DFT results

| Compound | Space group | Case | Method | Remark | Result |
|---|---|---|---|---|---|
| Sr3RuSb3 | P1 | - | r2SCAN | - | net moment 0.00 μB/atom |
| MoNbO2 | Pm | - | r2SCAN | - | volume 12.7 Å³/atom |
| Cr7Ge | P21/m | - | r2SCAN | - | density 6.74 g/cm³; energy above competing phases 22 meV/atom; cohesive energy 3.52 eV/atom; states at Fermi level 0.33 per eV per atom |
| Ga3Cr2Si | P2 | - | r2SCAN | - | largest atomic moment 3.29 μB; magnetisation 0.03 T; size of the spin polarisation at Fermi level 3 % |
| MAB phase manganese aluminum boride | Cmmm | - | r2SCAN | - | energy of formation -0.40 eV/atom |
| Cr2Ni2Se5 | C2/m | - | r²SCAN+rVV10 | - | largest atomic moment 2.97 μB; magnetisation 0.00 T |
| MnCo4Al3 | Pmmm | - | r2SCAN | the magnetic order is undecided | largest atomic moment 3.23 μB; magnetisation 0.59 T; size of the spin polarisation at Fermi level 41 %; lead of parallel spins over the best other order 2 meV per magnetic atom |
| ScCu5O4 | P21/c | - | r2SCAN | - | volume 12.2 Å³/atom |
| InNiBaO4 | P21 | - | r²SCAN+U | - | density 5.12 g/cm³; energy above competing phases 235 meV/atom |
| CoFe7Hf4 | P-62m | - | r2SCAN | - | shear modulus 86 GPa; Young's modulus 217 GPa |
| Ag3MnNO3F6 | P1 | - | r2SCAN | - | density 5.22 g/cm³; energy above competing phases 1 meV/atom; cohesive energy 3.59 eV/atom |
| Fe8ZrLuB2 | P6/mmm | - | r2SCAN | - | volume 12.5 Å³/atom |
| GaIn2MnO6 | P-6m2 | - | r²SCAN+U | - | volume 11.6 Å³/atom |
| Ru4Co3KO12 | Im-3 | - | r²SCAN+U | - | volume 10.4 Å³/atom |
| YSr2F7 | P1 | - | r2SCAN | - | volume 14.0 Å³/atom |
| AlPtHf | F-43m | (210) facet | r2SCAN | - | work function 4.29 eV |
| Mn7C | P-1 | - | r2SCAN | - | volume 12.5 Å³/atom |
| Co5Cu3Be6 | P4/mmm | double counting: fixed, bands: r2scan, kelvin: 600 | r²SCAN+DMFT at 600 K with a fixed double counting, paramagnetic | - | paramagnet's gap by DMFT 0.0 eV; paramagnet's largest lasting local moment along one axis by DMFT 1.03 μB; largest instantaneous local moment along one axis by DMFT 1.63 μB |
| MnNBr | Pmmn | - | r²SCAN+rVV10 | - | bulk modulus 53 GPa |
| Pd3Ni2 | P4/nmm | - | PBEsol | - | density 11.16 g/cm³; energy above competing phases 16 meV/atom; states at Fermi level 1.55 per eV per atom |
| SnFe4Y2Ge3 | Amm2 | double counting: fixed, bands: pbesol, kelvin: 600 | PBEsol+DMFT at 600 K with a fixed double counting, paramagnetic | - | paramagnet's gap by DMFT 0.0 eV; mass enhancement by DMFT 3.10; electronic heat capacity coefficient γ by DMFT, per formula unit 90.1 mJ/(mol K²); paramagnet's largest lasting local moment along one axis by DMFT 1.54 μB; largest instantaneous local moment along one axis by DMFT 2.23 μB |
| Ti2VCN2 | Immm | - | r2SCAN | - | shear modulus 207 GPa; Young's modulus 496 GPa |
| GeTa2Te6 | P-1 | - | r²SCAN+rVV10 | - | energy of formation -0.30 eV/atom |
| In2SbSe5 | P3m1 | - | r²SCAN+rVV10 | - | energy of formation -0.49 eV/atom |